DFT results

* polar orthorhombic (Pca21) ZrO2 with Y on 6.25% of the cation sites and compensating vacancies on 1.56% of the O sites, with the dopants filling adjacent cation planes in turn, normal to the polar phase's b axis, stress-free, Zr30Y2O63 cell, single domain, axis 1 the long one and 3 along the polarization as counted from fluorite: r2SCAN (remark: not checked against measurements) elastic constant C11 338 GPa, elastic constant C22 371 GPa, elastic constant C33 368 GPa, elastic constant C23 121 GPa, elastic constant C13 101 GPa, elastic constant C12 131 GPa
* wurtzite GaN with 12.5% Mg and 12.5% Hf on the cation sublattice, stress-free, one quasi-random Ga36Mg6Hf6N48 cell, single domain: LDA (remark: not checked against measurements) elastic constant C11 305 GPa, elastic constant C12 138 GPa, elastic constant C13 116 GPa, elastic constant C33 274 GPa, elastic constant C44 81 GPa
* wz-Al0.67Sc0.33N with a cation-site Ga concentration of 8.33%, (0001) film at +2% biaxial strain, one quasi-random Al28Sc16Ga4N48 cell, single domain: r²SCAN+rVV10 (remark: not checked against measurements) elastic constant C11 293 GPa, elastic constant C12 139 GPa, elastic constant C13 129 GPa, elastic constant C33 166 GPa, elastic constant C44 114 GPa
* Sn-doped wurtzite ZnO with Sn on 4.17% of cation sites and charge-compensating vacancies on 4.17% of cation sites, stress-free, one quasi-random Zn44Sn2O48 cell, single domain: PBEsol (remark: not checked against measurements; the gap is narrow, which makes responses unsure) elastic constant C11 177 GPa, elastic constant C12 108 GPa, elastic constant C13 89 GPa, elastic constant C33 154 GPa, elastic constant C44 35 GPa
* polar Pca2₁ HfO2 containing Y on 6.25% of cation sites together with compensating O-site vacancies on 1.56% of O sites, (001) film at +1% biaxial strain, one quasi-random Hf30Y2O63 cell, single domain, axis 1 the long one and 3 along the polarization as counted from fluorite: r²SCAN+rVV10 (remark: not checked against measurements) elastic constant C11 338 GPa, elastic constant C22 387 GPa, elastic constant C33 375 GPa, elastic constant C23 121 GPa, elastic constant C13 100 GPa, elastic constant C12 123 GPa
* orthorhombic Pca2_1 ZrO2 doped with Si on 6.25% of the cation sites, with uncompensated vacancies on 1.56% of the O sites, stress-free, one quasi-random Zr30Si2O63 cell, single domain, axis 1 the long one and 3 along the polarization as counted from fluorite: r2SCAN (remark: not checked against measurements) elastic constant C11 299 GPa, elastic constant C22 364 GPa, elastic constant C33 363 GPa, elastic constant C23 125 GPa, elastic constant C13 94 GPa, elastic constant C12 115 GPa
* polar orthorhombic (Pca21) HfO2 with Al on 12.5% of the cation sites and compensating vacancies on 3.12% of the O sites, with the dopants filling adjacent cation planes in turn, normal to the polar phase's b axis, stress-free, Hf28Al4O62 cell, single domain, axis 1 the long one and 3 along the polarization as counted from fluorite: r2SCAN (remark: not checked against measurements) elastic constant C11 333 GPa, elastic constant C22 375 GPa, elastic constant C33 361 GPa, elastic constant C23 120 GPa, elastic constant C13 95 GPa, elastic constant C12 128 GPa
* wurtzite GaN with 16.7% Ca and 16.7% Zr on the cation sublattice, stress-free, one quasi-random Ga32Ca8Zr8N48 cell, single domain: HSE06 (remark: not checked against measurements) elastic constant C11 247 GPa, elastic constant C12 122 GPa, elastic constant C13 108 GPa, elastic constant C33 218 GPa, elastic constant C44 68 GPa
* wz-AlN with a cation-site B concentration of 6.25%, stress-free, one quasi-random Al45B3N48 cell, single domain: r2SCAN (remark: not checked against measurements) elastic constant C11 418 GPa, elastic constant C12 140 GPa, elastic constant C13 109 GPa, elastic constant C33 395 GPa, elastic constant C44 127 GPa
* wurtzite Al0.75Sc0.25N with 2.08% of the anions replaced by P, stress-free, one quasi-random Al36Sc12PN47 cell, single domain: r²SCAN+rVV10 (remark: not checked against measurements) elastic constant C11 326 GPa, elastic constant C12 149 GPa, elastic constant C13 125 GPa, elastic constant C33 249 GPa, elastic constant C44 104 GPa
* Sc- and W-codoped o-Hf0.5Zr0.5O2 (Pca2₁), Sc at 6.25% and W at 3.12% of the cation sublattice, stress-free, one quasi-random Zr15Hf14Sc2WO64 cell, single domain, axis 1 the long one and 3 along the polarization as counted from fluorite: LDA (remark: not checked against measurements) elastic constant C11 399 GPa, elastic constant C22 397 GPa, elastic constant C33 380 GPa, elastic constant C23 133 GPa, elastic constant C13 125 GPa, elastic constant C12 161 GPa
* polar o-phase (Pca21) HfO2 containing uncompensated O vacancies at a site concentration of 1.56%, (001) film at +2% biaxial strain, Hf32O63 cell, single domain, axis 1 the long one and 3 along the polarization as counted from fluorite: r²SCAN+rVV10 (remark: not checked against measurements) elastic constant C11 292 GPa, elastic constant C22 385 GPa, elastic constant C33 355 GPa, elastic constant C23 111 GPa, elastic constant C13 78 GPa, elastic constant C12 93 GPa
* polar orthorhombic (Pca21) ZrO2 with Ge on 12.5% of the cation sites, with the dopants clustered on neighbouring sites, stress-free, Zr28Ge4O64 cell, single domain, axis 1 the long one and 3 along the polarization as counted from fluorite: HSE06 (remark: not checked against measurements) elastic constant C11 259 GPa, elastic constant C22 383 GPa, elastic constant C33 373 GPa, elastic constant C23 133 GPa, elastic constant C13 66 GPa, elastic constant C12 113 GPa
* wurtzite Al0.67Sc0.33N with Y on 16.7% of the cation sites, (0001) film at -3% biaxial strain, one quasi-random Al24Sc16Y8N48 cell, single domain: PBEsol (remark: not checked against measurements) elastic constant C11 251 GPa, elastic constant C12 152 GPa, elastic constant C13 131 GPa, elastic constant C33 196 GPa, elastic constant C44 67 GPa
* Ti-doped polar orthorhombic ZrO2 (Pca2₁) with Ti on 6.25% of cation sites, (001) film at 0% biaxial strain, one quasi-random Zr30Ti2O64 cell, single domain, axis 1 the long one and 3 along the polarization as counted from fluorite: PBEsol (remark: not checked against measurements) elastic constant C11 313 GPa, elastic constant C22 358 GPa, elastic constant C33 352 GPa, elastic constant C23 111 GPa, elastic constant C13 84 GPa, elastic constant C12 115 GPa
* Ce-doped polar orthorhombic Hf0.5Zr0.5O2 (Pca2₁) with Ce on 12.5% of cation sites, (001) film at -2% biaxial strain, one quasi-random Hf14Zr14Ce4O64 cell, single domain, axis 1 the long one and 3 along the polarization as counted from fluorite: PBEsol (remark: not checked against measurements) elastic constant C11 409 GPa, elastic constant C22 385 GPa, elastic constant C33 406 GPa, elastic constant C23 154 GPa, elastic constant C13 147 GPa, elastic constant C12 188 GPa
* wurtzite AlN with Ca on 8.33% of the cation sites and Si on 8.33% of the cation sites, (0001) film at -2% biaxial strain, one quasi-random Al40Ca4Si4N48 cell, single domain: LDA (remark: not checked against measurements) elastic constant C11 377 GPa, elastic constant C12 160 GPa, elastic constant C13 120 GPa, elastic constant C33 373 GPa, elastic constant C44 89 GPa
* wurtzite AlN doped with 25% B on the cation sites, with the dopants aligned in continuous columns along the c axis, stress-free, Al36B12N48 cell, single domain: r²SCAN+rVV10 (remark: not checked against measurements) elastic constant C11 457 GPa, elastic constant C12 155 GPa, elastic constant C13 129 GPa, elastic constant C33 384 GPa, elastic constant C44 146 GPa
* wz-GaN with a cation-site In concentration of 41.7%, stress-free, one quasi-random Ga28In20N48 cell, single domain: HSE06 (remark: not checked against measurements) elastic constant C11 296 GPa, elastic constant C12 122 GPa, elastic constant C13 97 GPa, elastic constant C33 317 GPa, elastic constant C44 77 GPa
* wurtzite AlN with Y on 16.7% of the cation sites, (0001) film at +3% biaxial strain, one quasi-random Al40Y8N48 cell, single domain: r2SCAN (remark: not checked against measurements) elastic constant C11 280 GPa, elastic constant C12 106 GPa, elastic constant C13 107 GPa, elastic constant C33 241 GPa, elastic constant C44 110 GPa
* wurtzite ZnO, (0001) film at -1% biaxial strain, single domain: PBEsol (remark: not checked against measurements) elastic constant C11 204 GPa, elastic constant C12 128 GPa, elastic constant C13 115 GPa, elastic constant C33 236 GPa, elastic constant C44 34 GPa
* Ga–Sc co-doped polar o-phase Hf0.5Zr0.5O2 (Pca2_1) with Ga on 6.25% and Sc on 6.25% of cation sites, compensated by vacancies on 3.12% of O sites, stress-free, one quasi-random Hf14Zr14Ga2Sc2O62 cell, single domain, axis 1 the long one and 3 along the polarization as counted from fluorite: HSE06 (remark: not checked against measurements; the polar phase is strongly distorted; a more distorted form of the stress-free polar phase is lower) elastic constant C11 302 GPa, elastic constant C22 376 GPa, elastic constant C33 375 GPa, elastic constant C23 127 GPa, elastic constant C13 88 GPa, elastic constant C12 117 GPa
* wurtzite AlN doped with Sc (16.7% of all cation sites), with the dopants restricted to alternating c-planes, stress-free, Al40Sc8N48 cell, single domain: r2SCAN elastic constant C11 352 GPa, elastic constant C12 139 GPa, elastic constant C13 120 GPa, elastic constant C33 300 GPa, elastic constant C44 106 GPa
* wurtzite AlN with Sb on 16.7% of the cation sites, stress-free, one quasi-random Al40Sb8N48 cell, single domain: r2SCAN (remark: not checked against measurements) elastic constant C11 312 GPa, elastic constant C12 110 GPa, elastic constant C13 95 GPa, elastic constant C33 326 GPa, elastic constant C44 92 GPa
* wurtzite AlN doped with La (25% of all cation sites), with the dopants restricted to alternating c-planes, stress-free, Al36La12N48 cell, single domain: HSE06 (remark: not checked against measurements) elastic constant C11 235 GPa, elastic constant C12 109 GPa, elastic constant C13 94 GPa, elastic constant C33 274 GPa, elastic constant C44 34 GPa
* wz-AlN with a cation-site Sc concentration of 8.33%, (0001) film at +2% biaxial strain, one quasi-random Al44Sc4N48 cell, single domain: r2SCAN (remark: not checked against measurements) elastic constant C11 345 GPa, elastic constant C12 116 GPa, elastic constant C13 112 GPa, elastic constant C33 276 GPa, elastic constant C44 125 GPa
* wurtzite AlN with B on 16.7% of the cation sites and Gd on 16.7% of the cation sites, stress-free, one quasi-random Al32B8Gd8N48 cell, single domain: r2SCAN (remark: not checked against measurements) elastic constant C11 247 GPa, elastic constant C12 105 GPa, elastic constant C13 111 GPa, elastic constant C33 275 GPa, elastic constant C44 93 GPa
* wurtzite ZnO with 4.17% Li and 4.17% Sc on the cation sublattice, stress-free, one quasi-random Zn44Li2Sc2O48 cell, single domain: PBEsol (remark: not checked against measurements) elastic constant C11 192 GPa, elastic constant C12 117 GPa, elastic constant C13 104 GPa, elastic constant C33 196 GPa, elastic constant C44 35 GPa
* polar Pca2₁ orthorhombic Hf0.5Zr0.5O2, (111) film at -3% biaxial strain, one quasi-random Hf16Zr16O64 cell, single domain, axis 1 the long one and 3 along the polarization as counted from fluorite: r2SCAN (remark: not checked against measurements) elastic constant C11 447 GPa, elastic constant C22 426 GPa, elastic constant C33 400 GPa, elastic constant C23 143 GPa, elastic constant C13 143 GPa, elastic constant C12 189 GPa
* Y–Sc co-doped polar o-phase ZrO2 (Pca2_1) with Y on 3.12% and Sc on 3.12% of cation sites, compensated by vacancies on 1.56% of O sites, stress-free, one quasi-random Zr30YScO63 cell, single domain, axis 1 the long one and 3 along the polarization as counted from fluorite: HSE06 (remark: not checked against measurements) elastic constant C11 339 GPa, elastic constant C22 390 GPa, elastic constant C33 392 GPa, elastic constant C23 130 GPa, elastic constant C13 102 GPa, elastic constant C12 133 GPa
* orthorhombic Pca2_1 HfO2 doped with Sn on 3.12% of the cation sites, with uncompensated vacancies on 1.56% of the O sites, stress-free, one quasi-random Hf31SnO63 cell, single domain, axis 1 the long one and 3 along the polarization as counted from fluorite: LDA (remark: not checked against measurements) elastic constant C11 408 GPa, elastic constant C22 391 GPa, elastic constant C33 385 GPa, elastic constant C23 130 GPa, elastic constant C13 123 GPa, elastic constant C12 157 GPa
* wurtzite GaN with 25% Zn and 12.5% Nb on the cation sublattice, stress-free, one quasi-random Ga30Zn12Nb6N48 cell, single domain: PBEsol (remark: not checked against measurements) elastic constant C11 281 GPa, elastic constant C12 125 GPa, elastic constant C13 102 GPa, elastic constant C33 284 GPa, elastic constant C44 69 GPa